Calculations on the Si3H8* → SiH3SiH2SiH2* + H* elementary reaction on Si-terminated MnP-type RhSi ((011) facet, axes b < a < c) with an F precoverage of 10.1 per nm² (periodic surface cell of 1.58 square nanometres) with rev-vdW-DF2 (remark: the layer has a lower arrangement that the search missed; the surface itself rearranges; counts from the reactant's rearranged layer; may include a further rebuilding of the surface; a lower path, on which other bonds change too, may exist; the barrier may be too low, as DFT didn't follow the whole path; DFT didn't follow the whole path) yield a Si–H distance in the transition state, breaking bond of 2.33 angstrom, a magnitude of the TS imaginary frequency with the slab atoms held fixed of 228 cm^-1, a q_Bader(ads) at the TS of 0.48 e and a ZPE correction to the forward barrier of -0.04 eV.
Calculations on a Ga atom (with a share of the trapped electrons; neighbours O at 1.84, 1.89 and 1.96 Å; nearest metal Zn at 2.52 Å; 1.59 Å from the defect) at an O vacancy holding one H (charge -1; as H on metal; the missing O was bonded to 1 Ga and 2 Zn; nearest metals Zn at 1.4 Å, Ga at 1.6 Å, Zn at 2.3 Å, Zn at 3.2 Å and Zn at 3.3 Å) in amorphous gallium zinc oxide with an atomic Ga:Zn ratio of 1:2 with HSE06 on r²SCAN geometries (remark: such values missed their lab check; a learned potential made the glass; metals trap two of the electrons, and in HSE06 such forms are almost never as stable as charge +1) yield a ⁷¹Ga NMR quadrupolar coupling parameter C_Q of -23.2 MHz and a ηQ of 0.78.
Calculations on the Hf-N bond-breaking reaction in wet etching of an oxidized hafnium nitride surface (modeled as the cluster Hf(OH)3-NH2) by aqueous OH⁻ (3 extra explicit H2O, [etchant] = 1 M, hydrolysis pathway) with r²SCAN-D4/SMD//B3LYP-D4 (remark: this method missed its lab check; includes the metal's uptake of water; the metal may hold too few waters) yield a Gibbs free energy of the reactant complex relative to the separated reactants at 25 °C of -143.2 kJ/mol, a Gibbs free energy of activation for Hf–N bond cleavage at 25 °C relative to the separated reactants of -100.1 kJ/mol and a Gibbs energy ΔG of the post-reactive complex relative to the reactants at infinite separation (25 °C) of -131.7 kJ/mol.
With ωB97X-D3(BJ), we obtain for the transition state of the gas-phase protolysis RhH(PF3)4 + HCl → RhCl(PF3)4 + H2 (singlet path) a length of the forming H–H bond of 0.94 angstrom and a Mayer bond order of the forming H-H bond of 0.46.
With r²SCAN molecular dynamics, we obtain for the recoil ejection of W from the surface of initially bare W(110), then modified (added O: 7.1 per nm²) (kick along the outward normal to the W atom, which has 10 W-W and 2 W-O bonds to the surface and lies 1.15 Å below the highest atom, 0.85 nm² cell at 0 K, one trajectory after a recoil of 14.09 eV) a ΔE_pot(t = 14.88 fs) of 1.68 eV, a ΔE_pot(t = 28.01 fs) of 3.21 eV, a ΔE_pot(t = 45.08 fs) of 5.11 eV, a ΔE_pot(t = 63.06 fs) of 5.77 eV, a ΔE_pot(t = 81.06 fs) of 7.72 eV and a ΔE_pot(t = 105.05 fs) of 10.00 eV.
With rev-vdW-DF2, we obtain for subsurface interstitial C under the Mo(111) surface (1.9 C atoms/nm², most stable site up to 2.15 Å deep) a Δz of C from the topmost clean-surface atoms (positive outward) of -2.34 angstrom, a distance from the carbon atom to its nearest molybdenum neighbor of 2.03 angstrom and a Bader effective charge of C of -1.29 e.
With LAK on r²SCAN geometries, we obtain for Zn-substituted AlP (F-43m, 3.12% Zn occupancy on the Al site, 7.6×10²⁰ cm⁻³) (periodic neutral impurities, r2SCAN lattice of the undoped host, spin-orbit coupling neglected) (remark: not checked against measurements) a shift of the valence band maximum on doping, referenced to the host atomic cores of 0.135 eV, a spectral weight PKm(k) of the valence band edge state of 88 %, a projection of the VBM state onto Zn of 4.6 %, a ΔEC on doping (host-core aligned) of 0.068 eV, a conduction-band-edge spectral weight after doping of 99 % and a proportion of the CBM wavefunction residing on Zn of 1.2 %.
Calculations on an O atom (bonded to 2 In and 1 Ga; 3.16 Å from the defect) at an O vacancy (charge +2; the missing O was bonded to 1 In and 2 Ga; nearest metals Ga at 1.7 Å, In at 2.4 Å, Ga at 2.9 Å, Ga at 3.0 Å and In at 3.4 Å) in amorphous In-Ga-Zn oxide (In:Ga:Zn = 3:2:1) with HSE06 on r²SCAN geometries (remark: such values missed their lab check; a learned potential made the glass; includes a lasting rearrangement of the glass) yield a NQCC C_Q for ¹⁷O of 4.85 MHz.
Calculations on an O atom (bonded to 3 Al at 1.77 to 1.88 Å; 2.4 Å from the defect's centre; 3.7 Å into the amorphous Al2O3 from the electrode's outer plane) at an O vacancy (2.2 Å into the amorphous Al2O3 from the electrode's outer plane) in a stack of amorphous Al2O3 film with TiN(001) top and bottom electrodes with LAK ΔSCF on r²SCAN geometries (remark: atoms' shifts narrowly missed their lab check; one small model of the interface; the stack has a lower, rebuilt form; the shift's zero is unsure by a few tenths of an eV) yield an O 1s CLS vs. the mean BE 3–5.5 Å from the metal in defect-free a-Al2O3 of -0.08 eV.
With r²SCAN+rVV10, we obtain for a free-standing wurtzite (P6_3mc) AlN(10-10) slab with 6 cation layers (dopants in the middle layers: 1 Y for Al in a bare 3×2 cell of 92 Å²) (remark: not checked against measurements) a layer-resolved mean bond-vector change on doping, cation layer 1 from either surface, face-averaged of 0.01 angstrom, a layer-resolved mean bond-vector change on doping, cation layer 2 from either surface, face-averaged of 0.03 angstrom and a layer-resolved mean bond-vector change on doping, cation layer 3 from either surface, face-averaged of 0.06 angstrom.
Calculations on P on Si's site near the interface of SiO2 on Si(001) (model 3) (d = 1.5 Å from interface 2 into a-SiO2, local coordination 4 × O) with HISS (remark: one site in one model; shallow levels aren't counted) yield a Fermi-level-independent charge state within the band gap of Si of 1 e.
With transition-state theory with Eckart tunneling on ωB97M-V//ωB97X-D3(BJ), we obtain for the protolytic ligand substitution of HfF4(g) with CH3CH(CH3)OH(g) that produces Hf(CH3CH(CH3)O)F3(g) and releases HF(g) (remark: this method missed its lab check on rates; overstated, as the saddle lies below the reactants) a log10 of the high-pressure-limit rate constant (cm³ molecule⁻¹ s⁻¹) at 100 °C of -13.7, a log10 of the high-pressure-limit rate constant (cm³ molecule⁻¹ s⁻¹) at 200 °C of -13.7, a log10 of the high-pressure-limit rate constant (cm³ molecule⁻¹ s⁻¹) at 300 °C of -14.0 and a log10 of the high-pressure-limit rate constant (cm³ molecule⁻¹ s⁻¹) at 400 °C of -14.1.
Calculations on Ca on Ga's site next to Cd on Ga's site in wurtzite GaN in P63mc (in its lowest form at each charge) with HSEsol (remark: the spin is unsure; not checked against measurements) yield a lowest principal elastic dipole moment at charge 0 (positive sign: defect expands the lattice) of 18.7 eV, a median of the three elastic dipole tensor eigenvalues for the defect with charge 0 (positive when the crystal tends to expand) of 27.4 eV and a largest eigenvalue of the defect force-dipole tensor at charge 0 (positive when the defect expands the lattice) of 27.9 eV.
Calculations on an O atom (bonded to 3 Zr at 1.97 to 2.60 Å; 1.5 Å from the defect's centre; 2.1 Å into the amorphous ZrO2 from the interface) at an O vacancy (charge 0; 2.8 Å into the amorphous ZrO2 from the interface) in a stack of amorphous ZrO2 on an amorphous SiO2 substrate with HSE06 ΔSCF (remark: atoms' shifts narrowly missed their lab check; one small model of the interface; includes a wider rearrangement of the stack; atoms move off their sites) yield a core-level shift (CLS) of O 1s from its mean binding energy inside the pristine (defect-free) amorphous ZrO2 of -0.48 eV.
Calculations on the reaction Ge-Se + H2 → Ge-H + H-Se of one molecule with one Ge-Se bond in GeSe in non-crystalline form (a single typical 2.52 Å bond between the attacked Ge (bound to 3 Se) and the leaving Se (bound to 2 Ge, bond angle 109°)) with transition-state theory on r²SCAN+rVV10 (remark: not checked against measurements; a learned potential made the glass; the attacked bond doesn't fully break; no tunnelling or back reaction) yield a common logarithm of the preexponential factor A in s⁻¹ (T = 25 °C, zero-point contribution included) of 13.9, a log10 of the first-order rate constant in s⁻¹ at 400 °C for a molecule adjacent to the bond of 2.4, a common logarithm of the preexponential factor A in s⁻¹ (T = 400 °C, zero-point contribution included) of 13.2, a log10 of the first-order rate constant in s⁻¹ at 900 °C for a molecule adjacent to the bond of 6.7 and a common logarithm of the preexponential factor A in s⁻¹ (T = 900 °C, zero-point contribution included) of 12.9.
With r²SCAN+rVV10, we obtain for the band of the bend of OH bonded to Ga (one mode per cell) at the reacting site after the step O-H* + Si(OEt)4 → O-Si(OEt)3* + EtOH on amorphous InGaZnO4 with 6.9 OH/nm² (slab model with a cell area of 1.2 nm²) (remark: not checked against measurements; one small patch, and a learned potential made the glass; the product may have lower forms) an out-of-plane IR intensity per cell of 0.3 km/mol.